Calculated properties

According to rev-vdW-DF2//r2SCAN+rVV10, the reaction Ti* + 4 F* + 3 HCOOH(g) → Ti vacancy + TiF(HCOO)3(g) + 3 HF(g) at a top Ti atom (originally bonded to 4 O and 2 F) on fluorinated anatase TiO₂(101), with 10.3 F per nm² (surface unit cell of 1.16 nm²) (remark: r2SCAN+rVV10 missed its lab check on which materials etch) has an overall ΔE per removed atom of 4.08 eV.